Simulation summary

crystal & space group & case & method & strain energy per atom [meV/atom] & average in-plane normal stress (+ tensile, − compressive) [GPa] \\
\hline
HfMoN$_2$ & P$\bar{3}$m1, no. 164 & +1.6% biaxial strain parallel to (11$\bar{2}$0), zero out-of-plane strain & SevenNet-l3i5 (machine-learned potential) & 14.26 & 12.28 \\